Computed values

According to DFT-r2SCAN, CsSnI2Br perovskite (P4/mmm) has a harmonic average of the effective mass of holes over crystal directions of 0.050 mₑ.